NiAl2 (Immm), (001) surface, 16.0 Å film; r2SCAN (remark: doubtful: it includes the strain energy of another functional's geometry); surface energy σ: 1.84 J/m²
CuNiIrRu(110) surface (Pmm2, no. 25), t_film = 8.7 Å; PBE; D(E) averaged from about 0.2 eV below to about 0.2 eV above EF: 1.162 states/eV per atom
In4NP3(11-20) surface (R3m, no. 160), t_film = 4.1 Å; r2SCAN (remark: doubtful: it includes the strain energy of another functional's geometry); surface energy σ: 0.48 J/m²
ilmenite-type MgGeO3(11-20) surface, t_film = 5.0 Å; LDA; electron affinity (EA): 4.51 eV
AlGa4Sb5(11-20) surface (R3m, no. 160), t_film = 8.8 Å; PBEsol; ionization energy: 4.60 eV
Ti2CO (R-3m, no. 166), neutral C vacancy defect (v_C), pure-element reservoirs, 28-atom supercell; PET-OMAD-S (machine-learned potential); defect formation enthalpy ΔHf: 2.29 eV
Sn2Ge3Se2Te3 (Cm); HSE06 (remark: doubtful: the step to a band edge, which was taken from another method's bands, may not hold here); computed band-gap energy: 0.00 eV
KCsS (F-43m, no. 216); HSE06@PBE; computed band-gap energy: 3.05 eV
3R-MoS2, two-dimensional (2D) nanosheet, layer count 2; LDA (remark: doubtful); electron affinity (EA): 4.49 eV [measured: MoS2 (P63/mmc): electron affinity = 4 eV]
Pd2IrPtGe2Si2 (Pm, no. 6); PBEsol; formation enthalpy: -0.59 eV/atom
BiGaNiIr(100) surface (Pmn2_1, no. 31), t_film = 7.8 Å; LDA; workfunction: 4.55 eV
V2CoO6 (C2/m, no. 12), neutral O vacancy defect (Va_O) (site 2 of 3), supercell size: 27 atoms; PBEsol; max. displacement of host atoms: 0.561 Å